DFT results

compound & symmetry & case & functional & remark & result \\
\hline
AgCuPd$_4$Sn$_2$ & No. 129 & at 8 GPa & TM & - & density of states within about 0.4 eV of the Fermi level 0.385 states/eV per atom \\
Ti2Co3NiAl10 & Amm2 & - & GGA-PBEsol & - & density of states within about 0.4 eV of the Fermi level 0.459 states/eV per atom \\
CoIr$_2$Zn & No. 12 & spins 120° spiral & GGA-PBEsol & - & density of states within about 0.4 eV of the Fermi level 1.240 states/eV per atom; largest spin moment on one atom 0.837 μB \\
ordered W$_{0.5}$Mo$_{0.5}$P$_{1.25}$As$_{0.75}$ & No. 8 & at 6 GPa & GGA-PBEsol & - & density of states within about 0.4 eV of the Fermi level 0.207 states/eV per atom \\
As$_4$Sc$_3$ & No. 220 & - & BLYP & - & density of states within about 0.4 eV of the Fermi level 0.635 states/eV per atom \\
CdCsErTe$_3$ & No. 63 & +0.75% uniaxial strain along [001] & GGA-PBEsol & - & density of states within about 0.4 eV of the Fermi level 0.861 states/eV per atom; spin polarisation near the Fermi level -73.93 %; largest spin moment on one atom 2.620 μB; energy relative to the unstrained cell 0.315 meV/atom; uniaxial stress, positive in tension 0.346 GPa \\
Hf$_8$PdRu$_3$ & No. 123 & - & BLYP & - & density of states within about 0.4 eV of the Fermi level 0.831 states/eV per atom \\
Co$_7$Fe$_2$Pt$_3$ & No. 8 & -1% biaxial strain in the (001) plane & HSE12s & - & density of states within about 0.4 eV of the Fermi level 0.277 states/eV per atom; spin polarisation near the Fermi level -27.38 %; largest spin moment on one atom 3.561 μB \\
Al$_4$As$_3$Ga$_2$N$_3$ & No. 156 & -0.8% uniaxial strain along [1-100] & GGA-PBEsol & - & density of states within about 0.4 eV of the Fermi level 0.113 states/eV per atom; energy relative to the unstrained cell 0.333 meV/atom; uniaxial stress, positive in tension -0.863 GPa \\
Ga$_6$MnNi$_5$ & No. 71 & -2% biaxial strain in the (001) plane & r²SCAN & not the ground state; doubtful: it relaxed to a cell whose proportions differ from the given one's by over 8% & density of states within about 0.4 eV of the Fermi level 0.467 states/eV per atom; spin polarisation near the Fermi level -15.37 %; largest spin moment on one atom 3.307 μB; energy relative to the unstrained cell 7.387 meV/atom; mean in-plane stress, positive in tension -4.980 GPa \\
Hf$_2$NbS$_8$Zr & No. 156 & - & r2SCAN+D3(BJ) & - & density of states within about 0.4 eV of the Fermi level 0.213 states/eV per atom \\
AlAu$_2$CuTe$_4$ & No. 39 & - & LAK & - & density of states within about 0.4 eV of the Fermi level 0.515 states/eV per atom \\
As$_4$HfNi$_4$Zr$_2$ & No. 6 & on the lattice of HfZr2Pd4As4 & LDA & - & density of states within about 0.4 eV of the Fermi level 0.475 states/eV per atom \\
vanadium diselenide & No. 186 & - & rev-vdW-DF2 & - & density of states within about 0.4 eV of the Fermi level 0.527 states/eV per atom; spin polarisation near the Fermi level -26.58 %; largest spin moment on one atom 0.817 μB \\
Sc3Ti5N8 & R-3m & - & N12 & - & density of states within about 0.4 eV of the Fermi level 0.382 states/eV per atom \\
ordered NbW$_{0.5}$Mo$_{0.5}$Se$_4$ & No. 25 & +0.75% uniaxial strain along [100] & optB88-vdW & - & density of states within about 0.4 eV of the Fermi level 0.437 states/eV per atom; energy relative to the unstrained cell 0.522 meV/atom; uniaxial stress, positive in tension 0.966 GPa \\
BiCu$_4$In$_3$ & No. 8 & - & HSE12 & - & density of states within about 0.4 eV of the Fermi level 0.270 states/eV per atom \\
GaIn$_3$PdSr & No. 8 & -1% uniaxial strain along [010] & optB88-vdW & - & density of states within about 0.4 eV of the Fermi level 0.403 states/eV per atom \\
Ca$_2$P$_3$Pt$_7$Sc & No. 119 & - & r²SCAN & - & density of states within about 0.4 eV of the Fermi level 0.287 states/eV per atom \\
IrLiSnZr & No. 131 & - & GGA-PBEsol & - & density of states within about 0.4 eV of the Fermi level 0.423 states/eV per atom; energy relative to the F-43m order 284.8 meV/atom \\
Al$_2$CoNbNi$_2$ & No. 51 & - & HSE & - & density of states within about 0.4 eV of the Fermi level 0.427 states/eV per atom \\
Pt$_3$S$_3$SeTe$_2$ & No. 156 & P3m1 order with 0% unlike pairs & rev-vdW-DF2 & - & density of states within about 0.4 eV of the Fermi level 0.334 states/eV per atom; energy relative to the P3m1 order with 33% unlike pairs 9.048 meV/atom \\
CoNi$_3$Si$_4$V$_4$ & No. 25 & at 6 GPa & r²SCAN & - & density of states within about 0.4 eV of the Fermi level 0.549 states/eV per atom \\
Ag12CuIn3 & P4/mmm & - & AM05 & - & density of states within about 0.4 eV of the Fermi level 0.300 states/eV per atom \\